Simulation summary

CoIn3 (space group P4_2/mnm, No. 136), partner: TiO2(110) | a learned potential, on a structure that it relaxed and DFT didn't | work of adhesion to rutile TiO2(110) by a learned potential, on a structure that it relaxed and DFT didn't: 0.56 J/m² | wetting ratio with rutile TiO2(110) by a learned potential, on a structure that it relaxed and DFT didn't: 0.25